Calculated properties

Crystal, Symmetry, Case, Functional, Remark, Result
low quartz (SiO2), -, "Ga–As defect pair (Ga_Si–As_Si), charge -1, spin 1/2, about C1 symmetry, nucleus: O with 1 Si at 1.62 Å and 1 As at 1.88 Å, 1.88 Å from the atom with the most spin", HSE06, this charge is never the stable one, ¹⁷O Fermi contact term -97.3 MHz; ¹⁷O dipolar hyperfine coupling T (A∥ = a_iso + 2T) -43.8 MHz; atomic spin population (Voronoi partitioning) 0.250 electrons; N_s↑ − N_s↓ in the atom's PAW sphere 0.012 electrons; atomic p spin population ρ_p (PAW sphere) 0.212 electrons
cassiterite (SnO2), -, "Ca dopant on a Sn site (Ca_Sn), charge -1, spin 1/2, about Cs symmetry, nucleus: O with 3 Sn at 2.07 to 2.10 Å, 2.84 Å from the atom with the most spin, mean of 2 alike", PBEsol on HSE06 geometries, -, ¹⁷O Fermi contact term -0.67 MHz; ¹⁷O dipolar hyperfine coupling T (A∥ = a_iso + 2T) -6.20 MHz; C_Q(¹⁷O) 5.74 MHz; atomic spin population (Voronoi partitioning) 0.038 electrons
α-Al2O3, R-3c, "F on O's site next to N on O's site, charge +1, spin 1/2, about C1 symmetry, nucleus: O with 4 Al at 1.85 to 2.03 Å, 2.72 Å from the atom with the most spin", DD-PBE0 on HSE06 geometries, -, ¹⁷O Fermi contact term -14.2 MHz; ¹⁷O dipolar hyperfine coupling T (A∥ = a_iso + 2T) -6.39 MHz; C_Q(¹⁷O) 2.35 MHz; atomic spin population (Voronoi partitioning) 0.036 electrons
HfZrO4, Pc, "Y–C defect pair (Y_Zr–C_O), polar orthorhombic phase, Hf and Zr in alternate (001) planes, charge 0, spin 1/2, on the O site with 2 Hf and 1 Zr at a mean 2.11 Å, about C1 symmetry, nucleus: O with 1 C at 1.42 Å, 2 Hf at 2.10 to 2.88 Å and 1 Zr at 2.19 Å, 1.42 Å from the atom with the most spin", DD-PBE0 on HSE06 geometries, this charge is never the stable one, ¹⁷O Fermi contact term -13.6 MHz; ¹⁷O dipolar hyperfine coupling T (A∥ = a_iso + 2T) -23.1 MHz; C_Q(¹⁷O) -6.81 MHz; atomic spin population (Voronoi partitioning) 0.134 electrons
ferroelectric orthorhombic HfO2, -, "Y–La defect pair (Y_Hf–La_Hf), charge -1, spin 1/2, about C1 symmetry, nucleus: O with 3 Hf at 2.11 to 2.24 Å and 1 La at 2.43 Å, 4.59 Å from the atom with the most spin", PBEsol on HSE06 geometries, this charge is never the stable one; the electron may be partly the host's own, ¹⁷O Fermi contact term -2.55 MHz; ¹⁷O dipolar hyperfine coupling T (A∥ = a_iso + 2T) -4.54 MHz; C_Q(¹⁷O) -1.38 MHz; atomic spin population (Voronoi partitioning) 0.028 electrons
HfSiO4, I41/amd, "Al on Si's site next to F on O's site, charge +1, spin 1/2, about C1 symmetry, nucleus: O with 1 Al at 1.79 Å and 2 Hf at 2.20 to 2.36 Å, with the most spin", DD-PBE0 on HSE06 geometries, -, ¹⁷O Fermi contact term -48.7 MHz; ¹⁷O dipolar hyperfine coupling T (A∥ = a_iso + 2T) -126 MHz; C_Q(¹⁷O) -14.7 MHz; atomic spin population (Voronoi partitioning) 0.849 electrons
MgO, Fm-3m, "Ti–F defect pair (Ti_Mg–F_O), charge 0, spin 3/2, about Cs symmetry, nucleus: O with 6 Mg at 2.10 to 2.13 Å, 3.58 Å from the atom with the most spin, mean of 2 alike", r2SCAN on HSE06 geometries, in a test radical the isotropic part was over 25% off the all-electron value, ¹⁷O Fermi contact term -5.30 MHz; ¹⁷O dipolar hyperfine coupling T (A∥ = a_iso + 2T) -0.52 MHz
monoclinic ZrO2, P21/c, "Sc on Zr's site, charge 0, spin 1/2, about C1 symmetry, nucleus: O with 2 Zr at 2.02 to 2.05 Å and 1 Sc at 2.15 Å, 2.74 Å from the atom with the most spin", PBEsol on HSE06 geometries, "a lower, rearranged state exists", ¹⁷O Fermi contact term -3.16 MHz; ¹⁷O dipolar hyperfine coupling T (A∥ = a_iso + 2T) -9.59 MHz; C_Q(¹⁷O) 1.05 MHz; atomic spin population (Voronoi partitioning) 0.061 electrons
c-In2O3, -, "Se dopant on an O site (Se_O), charge +1, spin 1/2, about C1 symmetry, nucleus: O with 4 In at 2.13 to 2.27 Å, 3.19 Å from the atom with the most spin", r2SCAN on HSE06 geometries, this charge is never the stable one; in a test radical the isotropic part was over 25% off the all-electron value, ¹⁷O Fermi contact term -25.0 MHz; ¹⁷O dipolar hyperfine coupling T (A∥ = a_iso + 2T) -9.57 MHz
rutile TiO2, -, "Ru dopant on a Ti site (Ru_Ti), charge -1, spin 1/2, about D2h symmetry, nucleus: O with 3 Ti at 1.93 to 2.01 Å, 4.08 Å from the atom with the most spin, mean of 8 alike", r2SCAN on HSE06 geometries, in a test radical the isotropic part was over 25% off the all-electron value, ¹⁷O Fermi contact term -0.51 MHz; ¹⁷O dipolar hyperfine coupling T (A∥ = a_iso + 2T) -0.41 MHz
rutile GeO2, -, "Mn dopant on a Ge site (Mn_Ge), charge 0, spin 3/2, about D2h symmetry, nucleus: O with 3 Ge at 1.88 to 1.91 Å, 3.93 Å from the atom with the most spin, mean of 8 alike", PBEsol on HSE06 geometries, -, ¹⁷O Fermi contact term -0.39 MHz; ¹⁷O dipolar hyperfine coupling T (A∥ = a_iso + 2T) -0.29 MHz; C_Q(¹⁷O) 7.79 MHz; atomic spin population (Voronoi partitioning) 0.002 electrons
antiferrodistortive SrTiO3, -, "Ru dopant on a Ti site (Ru_Ti), charge +2, spin 1, about C1 symmetry, nucleus: O with 1 Ru at 1.88 Å, 1 Ti at 2.12 Å and 2 Sr at 2.70 to 2.73 Å, 1.88 Å from the atom with the most spin", DD-PBE0 on HSE06 geometries, some of the distortion may be the host's own, ¹⁷O Fermi contact term -2.83 MHz; ¹⁷O dipolar hyperfine coupling T (A∥ = a_iso + 2T) -9.14 MHz; C_Q(¹⁷O) -3.07 MHz; atomic spin population (Voronoi partitioning) 0.094 electrons